Computed values

Q: What does HSE06 on r2SCAN geometries give for an In atom (neighbours O at 2.05, 2.07, 2.10, 2.28 and 2.48 Å; nearest metal Zn at 3.26 Å; 3.89 Å from the defect) at an O vacancy (charge +1; the missing O was bonded to 1 Ga and 3 Zn; nearest metals Zn at 1.8 Å, Zn at 1.9 Å, Zn at 2.6 Å, Ga at 3.0 Å and In at 3.4 Å) in amorphous-phase InGaZnO₄ (remark: not checked against measurements; a learned potential made the glass; this method's Ga and In couplings were 30 to 70% too small in two measured radicals; the isotropic part lacks core polarization; this form is never the stable one in HSE06)?
A: The Fermi contact term for ¹¹⁵In is 46.5 MHz, the principal value of A(¹¹⁵In) with the smallest magnitude is 45.1 MHz, the A_mid(¹¹⁵In) (hyperfine principal value of intermediate magnitude) is 46.1 MHz and the A_max(¹¹⁵In) (hyperfine principal value of largest magnitude) is 48.2 MHz.